Within B2GP-PLYP-D3(BJ)//ωB97X-D3(BJ), the removal of NiPr2 from gaseous GeH3(NiPr2) to leave GeH3 (remark: not checked against measurements) is found to have a bond cleavage energy at 0 K of 3.00 eV.
Within r²SCAN-D4//ωB97X-D3(BJ), cleavage of the Ru(OH)–O bond in gas-phase RuO(OH) (remark: not checked against measurements; a ground state's spin is unsure) is found to have a bond cleavage energy at 0 K of 5.44 eV.
Within ωB97M-V//ωB97X-D3(BJ), the gas-phase dissociation WF6(SMe2) → WF5(SMe2) + F (remark: not checked against measurements) is found to have a bond cleavage energy at 0 K of 3.78 eV.
cleavage of the IrClBr–Cl bond in gas-phase IrCl2Br was studied in CCSD(T)//ωB97X-D3(BJ) (remark: not checked against measurements), where its bond cleavage energy at 0 K equals 2.48 eV.
Within ωB97M-V//ωB97X-D3(BJ), AsS → As + S (gas phase) (remark: not checked against measurements) is found to have a bond cleavage energy at 0 K of 3.98 eV.
Within CCSD(T)//ωB97X-D3(BJ), the gas-phase dissociation Cu(NEtMe) → Cu + NEtMe (remark: not checked against measurements) is found to have a bond cleavage energy at 0 K of 2.16 eV.
Within PBE0-D3(BJ)//ωB97X-D3(BJ), the gas-phase dissociation RuCpEt(CO) → RuCp(CO) + C2H5 (remark: not checked against measurements) is found to have a bond cleavage energy at 0 K of 2.92 eV.
Within B2GP-PLYP-D3(BJ)//ωB97X-D3(BJ), the gas-phase dissociation SiMe2(vinyl) → SiMe(vinyl) + CH3 (remark: not checked against measurements) is found to have a bond cleavage energy at 0 K of 2.60 eV.
the gas-phase dissociation GaMe2(CF3) → GaMe2 + CF3 was studied in B2GP-PLYP-D3(BJ)//ωB97X-D3(BJ) (remark: not checked against measurements), where its bond cleavage energy at 0 K equals 3.26 eV.
Within PBE0-D3(BJ)//ωB97X-D3(BJ), cleavage of the SiH3O–O bond in gas-phase SiH3OO (parent molecule: silylperoxyl radical) (remark: not checked against measurements) is found to have a bond cleavage energy at 0 K of 2.66 eV.
the gas-phase dissociation CoCp(CO)(PH3) → CoCp(CO) + PH3 was studied in PBE0-D3(BJ)//ωB97X-D3(BJ) (remark: not checked against measurements; the double hybrid and the other functionals disagree), where its bond cleavage energy at 0 K equals 0.82 eV.
Within B2GP-PLYP-D3(BJ)//ωB97X-D3(BJ), cleavage of the CO–S bond in gas-phase COS (remark: not checked against measurements) is found to have a bond cleavage energy at 0 K of 3.22 eV.
the gas-phase dissociation AlMe2(PH3) → AlMe2 + PH3 was studied in PBE0-D3(BJ)//ωB97X-D3(BJ) (remark: not checked against measurements), where its bond cleavage energy at 0 K equals 0.50 eV.
Within ωB97M-V//ωB97X-D3(BJ), cleavage of the TeCl2–O bond in gas-phase TeOCl2 (remark: not checked against measurements) is found to have a bond cleavage energy at 0 K of 3.54 eV.
Within PBE0-D3(BJ)//ωB97X-D3(BJ), the gas-phase dissociation AlMe(OEt) → Al(OEt) + CH3 (remark: not checked against measurements) is found to have a bond cleavage energy at 0 K of 1.46 eV.
Within ωB97M-V//ωB97X-D3(BJ), the gas-phase dissociation ZrCl2(NEt2) → ZrCl(NEt2) + Cl (remark: not checked against measurements; a ground state's spin is unsure) is found to have a bond cleavage energy at 0 K of 5.46 eV.